elementary step CH3OH* → CH3O* + H* on EtCp-covered Ru(0001) (1.3 EtCp nm⁻²), 1.59 nm² cell; harmonic transition-state theory on optB88-vdW//rev-vdW-DF2 (remark: the same calculation in rev-vdW-DF2 missed its lab check on clean surfaces' barriers; any barrier to entering the layer is left out); log10 of the reactive uptake coefficient at 300 °C, excluding site blocking by the layer: -1.3
reaction Mo(C6H6)2* → Mo(cyclo[CCHCHCHCHCH])(C6H6)* + H* on Mo(110) precovered with 9.1 NH per nm², 1.75 nm² cell; harmonic transition-state theory on RPBE//rev-vdW-DF2 (remark: the barrier may be too high, as the path starts above the reactants' lowest state; the layer rearranges into a higher form than its reference, and a lower one may exist; any barrier to entering the layer is left out; may be too fast, as any rise to the separated fragments isn't counted); log10 of the reactive uptake coefficient at 300 °C, excluding site blocking by the layer: -17.9